Simulation summary

r2SCAN predicts that monoclinic Sb$_{2}$CrS$_{6}$ (space group C2/m, #12) has a net magnetic moment of 0.3 μB per atom. PBEsol gives monoclinic CoIr$_{2}$Sc (space group C2/m, #12) a net magnetic moment of 0.1 μB per atom. r2SCAN gives a cubic NiRh$_{2}$Ge(110) slab (space group Fm-3m, #225) (d$_{slab}$ = 6.2 Å) a net magnetic moment of 0.4 μB per atom. PBEsol predicts that ZrMn6AlInSn4 (space group P-6m2) has a net magnetic moment of 1.0 μB per atom. PBEsol gives a tetragonal CoCuCsS$_{2}$(100) slab (space group I-4m2, #119) (d$_{slab}$ = 7.7 Å) (remark: doubtful) a net magnetic moment of 0.4 μB per atom. HSE06 gives UTi2O6 (space group C2/m) a net magnetic moment of 0.2 μB per atom. HSE06 gives a cubic AgV$_{4}$Te$_{8}$(001) slab (space group F-43m, #216) (d$_{slab}$ = 5.4 Å) a net magnetic moment of 0.6 μB per atom. HSEsol predicts that monoclinic copper(II) tetracyanoborate (space group C2/m, #12) has a net magnetic moment of 0.1 μB per atom.